First-principles data

Calculations on an F atom (bonded to Mo; F-Mo 1.84 Å; one of 2 alike) of intact adsorbed MoF6 on bare, unpassivated (101) surface of the anatase polymorph of TiO2 (0.86 nm⁻² coverage) with r²SCAN+rVV10 (remark: at best metastable, as a reacted form is lower) yield a height above the topmost non-hydrogen atom of the adsorbate-free surface of 3.3 Å.

Calculations on an O atom (in C6O5W; bonded to C, and to Ga of the surface; O-C 1.27 Å, O-surface Ga 2.03 Å) of reacted W(CO)6 (split into C6O5W (on Ga and N) and O (on Ga)) on bare GaN(10-10) (coverage 1.01 per nm²) with r²SCAN+rVV10 (remark: other products may be lower) yield a height above the topmost non-hydrogen atom of the adsorbate-free surface of 1.5 Å.

Calculations on an N atom (bonded to 2 C and Si, and to Al of the surface; N-C 1.49 Å, N-Si 1.79 Å, N-surface Al 2.22 Å) of intact adsorbed SiMe2(NMe2)2 on amorphous Al2O3 surface at a coverage of 7.2 F atoms per nm² (0.90 nm⁻² coverage) with r²SCAN+rVV10 (remark: one small patch, and a learned potential made the glass; the surface is metastable, as it has a lower form) yield a height above the topmost non-hydrogen atom of the adsorbate-free surface of 1.1 Å.

Calculations on a Hf atom (in a molecule with no bond to the surface; bonded to O and 11 C) of intact adsorbed Hf(MeCp)2Me(OMe) on amorphous SiO2 with 4.1 Si-CH3 per nm² (coverage 0.69 per nm²) with r²SCAN+rVV10 (remark: one small patch, and a learned potential made the glass) yield a height above the topmost non-hydrogen atom of the adsorbate-free surface of 2.1 Å.